Calculated properties

According to LAK + Boltzmann transport with a constant mean free path, tetragonal PdSe (#84) (r²SCAN geometry) (remark: the same calculation in r2SCAN missed its lab check; its Fermi surface is small, so slight doping could change this greatly; it has a gap, or nearly one, in some functional, so may be no metal) has a Hall carrier concentration n_H at 295 K (from the magnitude of the mean R_H) of 0.0115 ×10²² cm⁻³ and a Hall mobility at 295 K normalized to a 1 nm mean free path of 4.82 cm² V⁻¹ s⁻¹.
According to transition-state theory on HSE06-D3(BJ)//r²SCAN+rVV10, the reaction triazole → C2H2N3* + H* (by N-H scission, opening one of the surface's Si-O bonds; triazole = 1,2,4-triazole) on amorphous SiO2 with a methylated surface, used as a model of SiOCH, having 2.8 Si-CH3 and 1.4 OH per square nanometer (1.45 nm² supercell, gas pressure 10 Pa) (remark: r2SCAN+rVV10 missed its lab check on sticking probabilities; one patch of a glass that a learned potential made; the slab may have a lower form; with estimated vibrations) has a log10 of the forward rate constant from the adsorbed state (s⁻¹) at 250 °C of -9.2.
According to rev-vdW-DF2, surface decomposition of Ru(PF3)* to Ru* + PF3* over Ru(0001) has a Ru-F separation at the saddle point for the dissociating bond of 3.34 Å, a rigid-slab imaginary frequency at the first-order saddle point, given as a positive number of 71 1/cm, a net Bader charge of the adsorbate at the transition state of -0.26 e and a ZPE(TS) − ZPE(reactant state) of -0.02 eV.
According to r²SCAN, Al interstitial in hydrogenated amorphous silicon nitride (a-SiN:H, 20 at.% H) (charge state +1, averaged over cells) (remark: the glass is a bond-switching model) has a Q_Bader(Al) at the saddle point of the migration path of 1.21 e, a total spin moment at the transition state (TS) of the hop of 0 Bohr magnetons, a d_min(Al–X), X = any atom, migration saddle point of 1.96 Å and an E_strain(TS) of the amorphous host, migration of 1.85 eV.
According to LAK on r²SCAN geometries, an H atom (of a hydroxyl; nearest O at 0.981 and 1.80 Å; its O has Ga at 2.02 Å (which has 6 O), In at 2.23 Å (5 O), In at 2.48 Å (5 O)) at interstitial H (charge +1; as a hydroxyl; nearest metals In at 2.3 Å, Ga at 2.4 Å, In at 2.5 Å, Ga at 2.6 Å and Ga at 2.9 Å) in amorphous-phase InGaZnO4 (remark: such values missed their lab check, which had only other elements; a learned potential made the glass) has a ²H quadrupole coupling constant C_Q of 0.240 MHz and a η_Q of 0.04.
At the rev-vdW-DF2 level, adsorbed W(CH2)(CH3) on W(110) (remark: this method missed its lab check) shows an E_form (ref. W(s), CH4(g), H2(g)) of 1.40 eV.
According to transition-state theory on ωB97M-V//r²SCAN+rVV10, the reaction O-H* + HfCl4 → O-HfCl3* + HCl at a full inhibitor layer of bis(dimethylamino)dimethylsilane (bound by SiMe2(NMe2)2 + H* → SiC4H12N* + C2H7N; 2.3 per nm²) on hydroxylated (-111) surface of monoclinic ZrO2, with 4.5 bridging OH groups per nm² (1.33 nm² supercell, gas pressure 10 Pa) (remark: not checked against measurements; a higher saddle may lie on the way; from a constrained structure, not a true saddle; the reference layer relaxed to a lower form; the true top may be higher; with estimated vibrations) has an E_a(from adsorbed state, 250 °C) in the Arrhenius rate law of 2.63 eV, a log10 of the forward rate constant from the adsorbed state (s⁻¹) at 250 °C of -13.0 and a log10 γ (γ = reaction probability per collision) at 250 °C of -26.6.
According to LDA, Ti-substituted ZrO2 (monoclinic, P21/c) with a Ti cation fraction of 6.25% (in-plane lattice fixed to the polar phase's (001) plane at +1% biaxial strain, most stable orientation of this phase, one Zr30Ti2O64 special quasirandom structure) (remark: not checked against measurements) has a smallest pseudocubic lattice constant of 5.045 Å, a median of the three pseudocubic lattice parameters of 5.176 Å and a largest pseudocubic lattice parameter of 5.253 Å.